r2SCAN+rVV10 gives the reaction Ru(chd)(CO)3 → Ru(chd)(CO)2* + CO* (Ru(chd)(CO)3 = tricarbonyl(1,3-cyclohexadiene)ruthenium) on bare Mo(110) (1.12 nm² cell) a Bader charge of the reacting Mo atom at the transition state of 0.23 e, a Bader charge of the reacting Ru atom at the transition state of 0.55 e and a Bader charge of the reacting C atom at the transition state of 0.25 e.